DFT results

trigonal CaCd₂P₂ [#164] by DFT (PBEsol) (remark: doubtful) -> low-frequency dielectric constant 23
pyrite-type platinum dinitride by DFT (PBEsol) -> low-frequency dielectric constant 19
rhombohedral SrB₂HfO₆ [#167], in the unit cell of BaB₂HfO₆ by DFT (PBEsol) -> low-frequency dielectric constant 14
tetragonal CsAgMgTe₂ [#119], +3% uniaxial strain parallel to [100] by DFT (PBEsol) -> low-frequency dielectric constant 11
tetragonal CdSiN₂ [#122], (001)-plane biaxial strain: +1.2% by DFT (PBEsol) -> low-frequency dielectric constant 12
monoclinic KTlTeSe₄ [#8] by DFT (PBEsol) (remark: doubtful) -> low-frequency dielectric constant 30
trigonal CsScBiH [#156] by r2SCAN+D3(BJ)-ATM -> low-frequency dielectric constant 9
monoclinic Sr₂ScSbO₆ [#12] by DFT (PBEsol) -> low-frequency dielectric constant 22 [lab value: Sr2ScSbO6 (tetragonal): static permittivity 12.5 (at 1 MHz)]